We ran r2SCAN+U on Li2MnF4 (C2/m) and found that its ΔHf is -3.05 eV per atom.

We ran r²SCAN on NaBH4S4 (I-4) and found that its ΔHf is -0.47 eV per atom.

We ran r²SCAN on chalcopyrite BeSnP2 and found that its ΔHf is -0.29 eV per atom.

We ran GGA-PBE on rhombohedral Tm3Co3Ni4B2 (R3m) and found that its ΔHf is -0.51 eV per atom.

We ran r²SCAN on monoclinic Ti4MoAl5 (C2/m) and found that its ΔHf is -0.41 eV per atom.

We ran r²SCAN on Lu2Pt3Si5 (Ibam) and found that its ΔHf is -0.94 eV per atom.

When tetragonal La2Pt4Bi (P4/mmm) is calculated with GGA-PBE, the ΔHf is -0.91 eV per atom.

When orthorhombic CdIn2SeS3 (Imm2) is calculated with r²SCAN, the ΔHf is -0.78 eV per atom.

We ran r2SCAN+U on Cr3TiO6 (P1) and found that its ΔHf is -2.55 eV per atom.

We ran r2SCAN+D4 on monoclinic P4OS4 (P2_1) and found that its ΔHf is -0.44 eV per atom.

When AgBi2S3Cl (P21/m) is calculated with GGA-PBE, the ΔHf is -0.43 eV per atom.

When LiZr2N3 (R-3m) is calculated with r²SCAN, the ΔHf is -1.51 eV per atom.